At the r2SCAN+rVV10//rev-vdW-DF2 level, MoOF4 adsorbed on Mo(110) precovered with 8.0 O per nm² (1.12 nm² cell) (remark: the same calculation in rev-vdW-DF2 missed its lab check on clean surfaces; the layer rearranges into a higher form than its reference, and a lower one may exist) shows an adsorption energy (negative values indicate binding) of -2.86 eV.